Simulation summary

titanium silicon carbide (space group P6_3/mmc, #194), migration of the Mo interstitial | r2SCAN | molybdenum Bader net charge in the minimum-energy state -0.62 e | magnetic moment of Mo in the lowest-energy state 0 μB | defect relaxation volume in the ground state 14.7 Å3 | shortest Mo–Si interatomic distance in the most stable configuration 2.36 Å | shortest Mo–Ti interatomic distance in the most stable configuration 2.54 Å